Computed values

With r²SCAN, we obtain for MoO6PaSr (P-31c) a Curie temperature of 16 K, a mean field temperature of 20 K, a Curie Weiss temperature of 20 K, a magnon bandwidth of 14 meV, a spin wave stiffness of 55 meV Å² and an exchange stiffness of 0.16 pJ/m.

With HSE06, we obtain for LuBiO3 (Pnma) a calculated band gap of 3.96 eV.

With r²SCAN, we obtain for Ba3In4Rh4 (I-43m) a nearest neighbours (Rh–In) of 2.66 Å and a nearest neighbours (Ba–In) of 3.41 Å.

With r²SCAN, we obtain for CaYZnIn (P4mm) a log moment slope with log volume of -0.05 and a hydrostatic bulk modulus of 48.1 GPa.

Calculations on EuMgNa2Sb2 (Pmc21) with r2SCAN+rVV10 yield an electron effective mass of 0.47 electron masses.

Calculations on Al2FeHf (Pnma) with r²SCAN yield a mean Bader charge (Hf) of 1.35 e, a mean Bader charge (Fe) of -3.12 e and a mean Bader charge (Al) of 0.88 e.

Calculations on In3RhSc4 (P4/mmm) with r²SCAN yield a magnetic moment of 0.00 μB per atom.

Calculations on Cl4ORb2Se (Cmcm) with r2SCAN+rVV10 yield a distance to the next valence band of 0.00 eV.

With r²SCAN, we obtain for Ag8AlGa2 (C2/m) an electrons per atom (filled shells, Ag 4d) of 9.8, a band centre from the Fermi level (filled shells, Ag 4d) of -5.24 eV, an electrons per atom (filled shells, Ga 4s) of 1.4, a band centre from the Fermi level (filled shells, Ga 4s) of -6.38 eV, an electrons per atom (filled shells, Ga 4p) of 2.5 and a band centre from the Fermi level (filled shells, Ga 4p) of -3.54 eV.

Calculations on Li4HoTm3S8 (R-3m) with r2SCAN shifted to the HSE06 gap yield a refractive index at 589 nm (across c) of 2.47 and a refractive index at 589 nm (along c) of 2.35.

Calculations on BaGaSn (P63/mmc) with r²SCAN yield a nearest neighbours (Ga–Sn) of 2.74 Å, a nearest neighbours (Ba–Ga) of 3.41 Å and a nearest neighbours (Ba–Sn) of 3.59 Å.

Calculations on Al2ScTa (Pmmm) with r²SCAN yield a states at the Fermi level per eV per atom of its element (Sc 3d) of 0.63, a states at the Fermi level per eV per atom of its element (Ta 5d) of 0.84 and a states at the Fermi level per eV per atom of its element (Al 3p) of 0.20.